Calculated properties

MgHg₂ZnTe₄ [Pmm2, no. 25] by DFT (r2SCAN) => direction-averaged hole mass m_h (harmonic mean) 0.158 mₑ
KO₃I [P2₁/m, no. 11] by DFT-PBEsol => computed minimum direct band gap 3.009 eV; vs measured: KO3I (P1): optical gap 4.02 eV (single crystal, 298 K, optical absorption edge)
CoAl4Cu3 [P3m1] by PET-OMat-S (machine-learned potential) => ΔH_f -0.14 eV atom⁻¹
IrCoAl₂ [P4/mmm, no. 123], (001)-plane biaxial strain: +2% by WC => density of electronic states g(E) within roughly 0.2 eV on either side of the Fermi level 0.303 states/eV per atom, mean carrier speed at the Fermi energy 4.231 10⁵ m/s, spin polarization ratio near the Fermi energy 21.83 %, maximum local spin moment 0.353 μB
C₁₀H₁₀O₄Te₂ [P-1, no. 2], at p = 1 GPa by HSE06+D3 => computed band-gap energy 3.29 eV
Hg₂SO₄ [P2/c, no. 13] by DFT (r2SCAN) => direction-averaged hole mass m_h (harmonic mean) 0.512 mₑ
WFe4 [I4/m] by DFT (r2SCAN) (remark: doubtful) => C33 401.7 GPa, C44 191.2 GPa, Poisson's ratio (Voigt–Reuss–Hill average) 0.316, longitudinal sound velocity v_l (polycrystalline) 6.329 km s⁻¹, speed of sound (shear waves, polycrystal) 3.284 km s⁻¹, Debye characteristic temperature from elastic data 489.6 K
Ti₂Co₃Al [P4/mmm, no. 123], (001)-plane biaxial strain: -1.5% by DFT-PBEsol => unit-cell edge length a 2.862 Å, lattice parameter c 8.861 Å, density 6.852 g cm⁻³, ⟨d_NN⟩ 2.496 Å, shortest Al–neighbor distance in the first coordination shell 2.494 Å, first-shell Al bond distance (max.) 2.494 Å
Nb₃WMo₃ [Fmm2, no. 42] by EV93 => computed band-gap energy 0.00 eV
RbGeBi [P6₃mc, no. 186], +5.4% shear deformation between [1-100] and [0001] by DFT (r2SCAN) => total energy per atom referenced to zero strain 4.576 meV/atom, shearing stress (τ) 0.726 GPa
FeCo₂Ni₉ [P4/mmm, no. 123] by DFT (r2SCAN) => magnetization M 1.14 μ_B/atom
MgNa₂SnTe₄ [I-4, no. 82] by DFT (r2SCAN) (remark: doubtful: it relaxed to a cell whose proportions differ from the given one's by over 8%) => ΔH_f -0.77 eV atom⁻¹
C₆H₃Cl₃ [C2/c, no. 15], (001)-plane biaxial strain: -2.4% by GW (G0W0 from r2SCAN) => computed band-gap energy 6.34 eV
RbKHgTe [F-43m] by optB88-vdW => C44 12.54 GPa, Poisson's ratio (Voigt–Reuss–Hill average) 0.267, longitudinal sound velocity v_l (polycrystalline) 2.541 km s⁻¹, speed of sound (shear waves, polycrystal) 1.433 km s⁻¹, Debye characteristic temperature from elastic data 142.7 K
Ag4TeS5 [I4/m], at 5 GPa by hybrid DFT (HSE06) => computed band-gap energy 0.00 eV
Hg₅ZnS₃Se₃ [P3m1, no. 156] by PET-OMat-S (machine-learned potential) (remark: without LO-TO splitting) => maximum zone-center phonon frequency (no LO-TO splitting) 287 cm⁻¹
C4H12Cl2CoN20 [P4nc], at 8 GPa by r2SCAN+rVV10 => magnetization M 0.03 μ_B/atom
Ag₃Cu₄ [I4/mmm, no. 139], (001)-plane biaxial strain: -1% by PET-OMat-S (machine-learned potential) => total energy per atom referenced to zero strain 0.384 meV/atom, half-trace of the in-plane stress tensor (compression negative) -0.417 GPa
CeCu₂Si₂ [I4/mmm, no. 139], at p = 12 GPa by PBEsol+D3(BJ) => density of electronic states g(E) within roughly 0.2 eV on either side of the Fermi level 0.847 states/eV per atom
HfTa₆Nb₂ [P-3m1, no. 164] by WC => computed band-gap energy 0.00 eV
K2O, sheet by WC => CBM depth below vacuum 1.01 eV
ZnPbO3 [R32], R32 order with 71% unlike pairs by hybrid DFT (HSE06) => density 8.672 g cm⁻³, ⟨d_NN⟩ 2.081 Å
RbPbRhF₆ [F-43m, no. 216] by RS-DDH => computed minimum direct band gap 5.466 eV
MoGe₂ [Pnma, no. 62] by optB88-vdW (remark: doubtful: it includes the strain energy of another functional's geometry) => ΔH_f 0.02 eV atom⁻¹